Calculated properties

With r2SCAN, we obtain for a Zn atom (bonded to 4 O; 3.13 Å from the defect) at an O vacancy holding one H (charge -1; as H on metal; the missing O was bonded to 1 In, 1 Ga and 1 Zn; nearest metals Zn at 2.2 Å, Ga at 2.2 Å, In at 2.5 Å, Ga at 2.8 Å and Zn at 3.1 Å) in non-crystalline In–Ga–Zn oxide with [In]:[Ga]:[Zn] = 1:4:1 (remark: not checked against measurements; a learned potential made the glass; it may ionize in a larger cell; metals trap two of the electrons, and in HSE06 such forms are almost never as stable as charge +1; without the cell's charged background, about 0.2 eV higher per unit of positive charge; with the core hole its sign may differ) an initial-state ΔBE(Zn 1s) vs. the Zn mean in the defect-free film of -0.10 eV and a defect-induced initial-state shift in the Zn 1s binding energy of the same atom of -0.15 eV.

With PBEsol, we obtain for the band of the bend of SiH bonded to three Si (6 modes per cell) beside the reacting site before the step SiHCl3(g) → SiHCl2* + Cl* (at two bonded surface atoms (bare Si and bare Si)) on otherwise H-covered Si(110) (1.3 nm² cell) (remark: not checked against measurements) an IIR per cell (E ⊥ surface) of 2.5 km/mol.